bare Ni(111), surface Ni atom (bonded to 9 Ni, and to N of the adsorbate; 0.1 Å above the adsorbate-free surface's top heavy atom; one of 2 alike) beside the adsorbed product of the step N2H4 → NHNH2* + H* (N2H4 dissociates at a bond to H), coverage 1.20 per nm² | RPBE ΔSCF on r2SCAN+rVV10 geometries (remark: its calibration, in a metal, may not carry over; the product may have lower forms; about the mean of a spin-split line) | Ni 2p3/2 binding energy (referenced to the Fermi level, calibrated to one measured line): 852.05 eV
NiSi(010) (clean surface, Pnma indexing, b = shortest axis), surface Ni atom (bonded to 4 Si, and to I and Ti of the adsorbate; 0.2 Å above the adsorbate-free surface's top heavy atom) beside reacted TiI4 (split into I2Ti (on Ni and Si), I (on Si) and I (on Ni)), surface coverage 0.89 nm⁻² | r2SCAN ΔSCF on r2SCAN+rVV10 geometries (remark: its lab check passed, but had no case like this; the thin slab distorts; the surface is metastable, as it has a lower form; its calibration, in a metal, may not carry over; other products may be lower) | Ni 2p3/2 binding energy (referenced to the Fermi level, calibrated to one measured line): 853.00 eV